First-principles data

r2SCAN+rVV10 gives a gain peak (mostly the Si-H stretch of SiH2 bonded to N and O) in the infrared difference spectrum (after less before, reacting groups only, field normal to the surface, 20 cm-1 line width) of the step O-SiMe3* + SiH2(NEt2)2 → O-SiH2(NEt2)* + SiMe3(NEt2) (earlier: SiMe3(NMe2) binds at O-H and loses NMe2 as HNMe2) on hydroxylated α-cristobalite SiO<sub>2</sub>(101) (single silanols, 4.9 OH/nm²) (1.6 nm² cell) (remark: not checked against measurements; the product may have lower forms) an IR intensity gain per cell, expressed as a single line of equal peak height of 20 km/mol.
r2SCAN+rVV10 gives a gain peak (mostly the symmetric N-H stretch of weakly hydrogen-bonded NH2 bonded to Si) in the infrared difference spectrum (after less before, reacting groups only, field normal to the surface, 20 cm-1 line width) of the step N-H* + SiPh(OMe)3 → N-SiPh(OMe)2* + MeOH on β-Si3N4(0001) with 6.0 NH2 and 6.0 NH per nm² (1.5 nm² cell) (remark: not checked against measurements; the product may have lower forms) an IR intensity gain per cell, expressed as a single line of equal peak height of 14 km/mol.
r2SCAN+rVV10 predicts that a gain peak (mostly the antisymmetric deformation of BH3 bonded to Si) in the infrared difference spectrum (after less before, reacting groups only, field normal to the surface, 20 cm-1 line width) of the step B2H6(g) → BH3* + BH3(g) (at two neighbouring top atoms (bare Si and bare Si)) on otherwise hydrogen-terminated Si(111) surface (1.2 nm² cell) (remark: not checked against measurements; the product may have lower forms) has an IR intensity gain per cell, expressed as a single line of equal peak height of 3.9 km/mol.
r2SCAN+rVV10 predicts that a gain peak (mostly the O-H stretch of weakly hydrogen-bonded OH bonded to two Zn) in the infrared difference spectrum (after less before, reacting groups only, field normal to the surface, 20 cm-1 line width) of the step O-H* + MoO2Cl2 → O-MoO2Cl* + HCl on amorphous InGaZnO<sub>4</sub> with 6.9 OH/nm² (1.2 nm² cell) (remark: not checked against measurements; one small patch, and a learned potential made the glass; the product may have lower forms) has an IR intensity gain per cell, expressed as a single line of equal peak height of 48 km/mol.
r2SCAN+rVV10 gives a gain peak (mostly the symmetric C-H stretch of CH3 bonded to N) in the infrared difference spectrum (after less before, reacting groups only, field normal to the surface, 20 cm-1 line width) of the step Hf(NMe2)4 → Hf(NMe2)3* + NMe2* on bare AlN(10-10) (0.9 nm² cell) (remark: not checked against measurements; the product may have lower forms) an IR intensity gain per cell, expressed as a single line of equal peak height of 76 km/mol.
r2SCAN+rVV10 gives a gain peak (mostly the umbrella of CH3 bonded to C) in the infrared difference spectrum (after less before, reacting groups only, field normal to the surface, 20 cm-1 line width) of the step SiH3(NiPr2) → SiH3* + NiPr2* on pristine Mo(110) (1.1 nm² cell) (remark: not checked against measurements; the product may have lower forms) an IR intensity gain per cell, expressed as a single line of equal peak height of 4.1 km/mol.
r2SCAN+rVV10 predicts that a gain peak (mostly the Ge-H stretch of GeH bonded to three Ge) in the infrared difference spectrum (after less before, reacting groups only, field normal to the surface, 20 cm-1 line width) of the step Ge-H* + MoO2Cl2 → Ge-MoO2Cl* + HCl on Ge(111) with a full monolayer of H in on-top sites (1.2 nm² cell) (remark: not checked against measurements; the product may have lower forms) has an IR intensity gain per cell, expressed as a single line of equal peak height of 29 km/mol.
r2SCAN+rVV10 predicts that a gain peak (mostly the antisymmetric C-H stretch of CH3 bonded to N; the higher in wavenumber of 2 such) in the infrared difference spectrum (after less before, reacting groups only, field normal to the surface, 20 cm-1 line width) of the step O-H* + Hf(NMe2)4 → O-Hf(NMe2)3* + HNMe2 on Si0.5Ge0.5(100), with OH on each dimer's Si and H on its Ge, on alternate sides of the row (1.2 nm² cell) (remark: not checked against measurements; one random arrangement of the alloy; the product may have lower forms) has an IR intensity gain per cell, expressed as a single line of equal peak height of 6.8 km/mol.
r2SCAN+rVV10 predicts that a gain peak (mostly the umbrella of CH3 bonded to N) in the infrared difference spectrum (after less before, reacting groups only, field normal to the surface, 20 cm-1 line width) of the step SiMe3(NMe2) → SiMe3* + NMe2* on bare MgO(100) (1.4 nm² cell) (remark: not checked against measurements; the product may have lower forms) has an IR intensity gain per cell, expressed as a single line of equal peak height of 8.0 km/mol.